Simulation summary

Q: What does r²SCAN give for Cl at the Σ13 (431)[-111] symmetric tilt grain boundary in bcc Mo (interstitial, 0.99 solute atoms per nm²)?
A: The shortest Cl-Mo distance is 2.31 Å, the Bader charge of the Cl solute is -0.98 e and the expansion normal to the boundary, relative to the clean one is 0.13 Å.